First-principles data

formula, case, functional, remark, minimum adsorbate–surface N–Mo distance [Å], longest C–C bond in the adsorbed species [Å], internal C-N bond length of the adsorbate [Å]
(CH3)3CNH2 adsorbed on the Mo(110) surface precovered with 8.0 × 10^14 Cl atoms/cm², 1.12 nm² of surface per periodic cell, rev-vdW-DF2, "the layer rearranges into a higher form than its reference, and a lower one may exist", 2.39, 1.54, 1.52